DFT results

| Crystal | Symmetry | Functional | Remark | Result | observed |
|---|---|---|---|---|---|
| GaSe monolayer on a PdTe2 electrode | - | r²SCAN+rVV10 with HSE06 band edges | this method failed a lab check: a barrier's change between two contacts, against spectra | φBn 1.29 eV; φBp 1.69 eV | - |
| orthorhombic Zn2SnO4(001) [spinel (100)] grown on tetragonal InGaP2(100) [zincblende (110)] | - | r²SCAN+rVV10 with HSE06 band edges | - | valence-band edge of Zn2SnO4 above that of InGaP2 -1.93 eV; conduction-band edge of Zn2SnO4 above that of InGaP2 -0.895 eV | - |
| face-centered cubic Pd(110) contact on cubic CdTe(110) | - | r²SCAN+rVV10 with HSE06 band edges | this method failed a lab check: a barrier's change between two metals on one substrate | φBn 0.198 eV; φBp 1.09 eV | Pd on CdTe: Schottky barrier for electrons = 0.86 eV (300 K, n-type) |
| monoclinic AlGa3N4(010) [wurtzite (11-20)] grown on B3 BeTe(110) | - | r²SCAN+rVV10 with HSE06 band edges | - | valence-band edge of AlGa3N4 above that of BeTe -1.26 eV; conduction-band edge of AlGa3N4 above that of BeTe 0.0838 eV | - |
| trigonal BaMg2P2(0001) grown on orthorhombic AlGaN2(100) [wurtzite (11-20)] | - | r²SCAN+rVV10 with HSE06 band edges | - | valence-band edge of BaMg2P2 above that of AlGaN2 0.710 eV; conduction-band edge of BaMg2P2 above that of AlGaN2 -1.92 eV | - |
| film of tetragonal TlAlF4(001) on tetragonal RbAlF4(001) | - | r²SCAN+rVV10 | - | work of separation 0.766 J/m2; shortest interatomic distance across the interface 2.73 angstrom; interface dipole barrier 1.49 eV | - |
| cubic BAs(110) grown on orthorhombic perovskite YScO3(001) | - | r²SCAN+rVV10 with HSE06 band edges | - | valence-band edge of BAs above that of YScO3 4.79 eV; conduction-band edge of BAs above that of YScO3 0.240 eV | - |
| AlGeTe3 | #148 | r²SCAN+rVV10 | - | elastic shear modulus 18 GPa; modulus of elasticity in tension 45 GPa | - |
| Hf(0001) on LiYF4(101) (scheelite structure) | - | r²SCAN+rVV10 with HSE06 band edges | - | φBn 3.16 eV | - |
| film of orthorhombic ZrPtGe(001) on 3C-Ag(111) | - | r²SCAN+rVV10 | - | work of separation 2.37 J/m2; shortest interatomic distance across the interface 2.62 angstrom; contact potential difference Φ(ZrPtGe) − Φ(Ag) -0.00914 eV | - |
| film of hexagonal PbI2(0001) [4H polytype] on trigonal PtS2(0001) | - | r²SCAN+rVV10 | - | work of separation 0.198 J/m2; shortest interatomic distance across the interface 3.59 angstrom; interface dipole barrier -0.0977 eV | - |
| film of tetragonal Sn(100) on hexagonal Mo2GaC(10-10) | - | r²SCAN+rVV10 | - | work of separation 1.43 J/m2; shortest interatomic distance across the interface 2.44 angstrom; contact potential difference Φ(Sn) − Φ(Mo2GaC) -0.0785 eV | - |
| P63/mmc C(0001) on F-43m InAs(110) | - | r²SCAN+rVV10 | - | shortest interatomic distance across the interface 3.59 angstrom; interface dipole barrier -0.214 eV | - |
| Fm-3m Ag(110) on I-42d ZnGeAs2(110) | - | r²SCAN+rVV10 | this method failed a lab check: work of separation | work of separation 1.29 J/m2 | - |
| P63/mcm Zr5Si3(10-10) on R-3c LaAlO3(01-12) | - | r²SCAN+rVV10 | - | shortest interatomic distance across the interface 2.01 angstrom | - |
| F-43m LuNiSb(110) on P63/mmc MoTe2(0001) | - | r²SCAN+rVV10 | - | work of separation 0.783 J/m2; shortest interatomic distance across the interface 2.52 angstrom; interface dipole barrier -0.393 eV | - |
| In3Ru–a-ZrO2 interface | - | r2SCAN | a learned potential made the glass | metal work function after separation from the dielectric 4.05 eV; W_sep (unrelaxed) 0.435 J/m2 | - |
| film of hexagonal TaS2(0001) on orthorhombic LaYO3(110), coincidence cell 2 | - | r²SCAN+rVV10 | this method failed a lab check: work of separation | work of separation 0.411 J/m2 | - |
| P6/mmm HfB2(10-11) on Amm2 BaTiO3(100) | - | r²SCAN+rVV10 with HSE06 band edges | this method failed a lab check: a barrier's change between two metals on one substrate | φBn 0.460 eV; φBp 3.06 eV | - |
| cubic TiC(100) contact on cubic ZnSe(110) | - | r²SCAN+rVV10 with HSE06 band edges | this method failed a lab check: a barrier's change between two metals on one substrate | φBn 1.16 eV; φBp 1.19 eV | - |
| film of hexagonal Co(0001) on trigonal BaMg2P2(10-11) | - | r²SCAN+rVV10 | this method failed a lab check: work of separation | work of separation 1.43 J/m2 | - |
| MgSTe (56.25% Te)/MgTe heterojunction on MgS0.25Te0.75(001) | - | HSE06 with spin–orbit coupling | - | conduction-band edge of MgTe above that of MgS0.4375Te0.5625 0.382 eV; valence-band edge of MgS0.4375Te0.5625 above that of MgTe -0.191 eV; calculated energy gap of MgS0.4375Te0.5625 2.83 eV; calculated energy gap of MgTe 3.02 eV | - |
| P4/nmm SrHCl(001) on P42/mnm GeO2(100) | - | r²SCAN+rVV10 with HSE06 band edges | - | valence-band edge of SrHCl above that of GeO2 2.71 eV; conduction-band edge of SrHCl above that of GeO2 4.00 eV | - |
| trigonal TiSe2(0001) contact on rhombohedral LaSb5O12(10-11) | - | r²SCAN+rVV10 with HSE06 band edges | this method failed a lab check: a barrier's change between two metals on one substrate | φBn 3.30 eV; φBp 1.40 eV | - |
| film of trigonal PtSe2(0001) on orthorhombic Sr3P4(010) | - | r²SCAN+rVV10 | this method failed a lab check: work of separation | work of separation 0.569 J/m2 | - |
| trigonal SrZn2P2(0001) grown on hexagonal CdS(10-10) | - | r²SCAN+rVV10 with HSE06 band edges | - | valence-band edge of SrZn2P2 above that of CdS 0.990 eV; conduction-band edge of SrZn2P2 above that of CdS 0.244 eV | - |
| cubic SrTiO3(110) grown on orthorhombic Sr2Nb2O7(010) | - | r²SCAN+rVV10 with HSE06 band edges | - | valence-band edge of SrTiO3 above that of Sr2Nb2O7 0.811 eV; conduction-band edge of SrTiO3 above that of Sr2Nb2O7 0.0944 eV | - |
| film of columbite-type CaNb2O6(100) on orthorhombic Ge2ON2(110), coincidence cell 2 | - | r²SCAN+rVV10 | - | work of separation 2.18 J/m2; shortest interatomic distance across the interface 1.82 angstrom; interface dipole barrier -4.26 eV | - |
| cubic MgPd(110) contact on monoclinic ZnSiO3(110) | - | r²SCAN+rVV10 with HSE06 band edges | this method failed a lab check: a barrier's change between two metals on one substrate | φBn 1.57 eV; φBp 3.98 eV | - |
| film of tetragonal Rb2CaH4(001) on cubic ErNiSb(100) | - | r²SCAN+rVV10 | - | work of separation 0.960 J/m2; shortest interatomic distance across the interface 1.59 angstrom; interface dipole barrier -2.75 eV | - |
| film of t-ZrO2(001) on cubic SrTiO3(100) | - | r²SCAN+rVV10 | - | work of separation 1.41 J/m2; shortest interatomic distance across the interface 1.93 angstrom; interface dipole barrier 0.771 eV | - |
| In0.5625Ga0.4375As0.5625P0.4375/InAlAs (62.5% In) heterojunction on InP(001) | - | HSE06 with spin–orbit coupling | - | conduction-band edge of In0.625Al0.375As above that of In0.5625Ga0.4375As0.5625P0.4375 0.163 eV; valence-band edge of In0.5625Ga0.4375As0.5625P0.4375 above that of In0.625Al0.375As 0.0437 eV; calculated energy gap of In0.5625Ga0.4375As0.5625P0.4375 0.942 eV; calculated energy gap of In0.625Al0.375As 1.15 eV | - |